Ba(AsF6)F (space group P-1); r2SCAN; electronic part of the relative permittivity (ε_el) 2.20; ionic contribution to the dielectric constant 5.09; index of refraction 1.48; birefringence Δn 0.031; reflectivity below the band gap 0.038; electronic dipole polarizability 8.60 Å³ per formula unit
BaSr3Si2 (space group Pmc21); r2SCAN; electronic part of the relative permittivity (ε_el) 13.6; ionic contribution to the dielectric constant 15.7; index of refraction 3.69; birefringence Δn 0.236; reflectivity below the band gap 0.329; electronic dipole polarizability 40.3 Å³ per formula unit
BiIn2SbO8 (space group Cmmm); HSE06; electronic part of the relative permittivity (ε_el) 4.52; index of refraction 2.13; birefringence Δn 0.201; reflectivity below the band gap 0.130; electronic dipole polarizability 19.8 Å³ per formula unit
Mg3MnTe4 (space group P-4m2); r²SCAN+rVV10 and PBEsol+U; electronic part of the relative permittivity (ε_el) 5.86; ionic contribution to the dielectric constant 2.19; index of refraction 2.42; birefringence Δn 0.012; reflectivity below the band gap 0.173; electronic dipole polarizability 38.7 Å³ per formula unit